First-principles data

DFT (r2SCAN) run on La2MoN3 in Immm, (001) surface finished: work function = 1.75 eV
DFT-LDA run on LaNi₄Si(2 2 1) surface in #65, NM calculation finished: work function = 3.96 eV
DFT (r2SCAN) run on RaSrAuSi3 in Fmmm, (113) surface finished: work function = 3.17 eV
DFT (r2SCAN) run on ScRh₃B(3 1 0) surface in #221 finished: work function = 4.43 eV
DFT (r2SCAN) run on DyPt₄In₄(0001) surface in #194 finished: work function = 4.40 eV
r2SCAN+rVV10 run on Sc₂SiSe(0 1 0) surface in #63 finished: work function = 3.54 eV
r2SCAN+rVV10 run on Ca₂Pd₃Cu(0001) surface in #166 finished: work function = 2.91 eV
DFT (r2SCAN) run on RhAuSn₂(101̄0) surface in #164 finished: work function = 4.38 eV